Calculations on ZrAuGa (P-6m2) with r²SCAN yield a formation energy per atom of -0.69 eV per atom. With MS2, we obtain for rhombohedral indium iridium fluoride (InIrF6) (No. 148) (remark: doubtful: it includes the strain energy of another functional's geometry) a formation energy per atom of -1.77 eV per atom. Calculations on YCuS2 (Pnma) with r²SCAN yield a formation energy per atom of -1.63 eV per atom. Calculations on Sc2GaAl3 (R-3m) with GGA-PBEsol yield a formation energy per atom of -0.53 eV per atom.